Formula; Symmetry; System; Method; Remark; Electronic DOS in a window of about ±0.2 eV centered on the Fermi energy [states/eV per atom]
CrCo; Pmma; (001) surface, 4.3 Å film; GGA-PBEsol; -; 1.585
Si4 Ti1 V1 (001); C2/m, monoclinic; slab thickness = 14.2 Å; r²SCAN+rVV10; -; 0.393
Cu1 Ga4 Ir2 Sr1 (11-20); R-3m, rhombohedral; slab thickness = 10.6 Å; r²SCAN+SOC; -; 0.450
L10 PtHg (110); -; slab thickness = 16.8 Å; HSE; doubtful; 0.240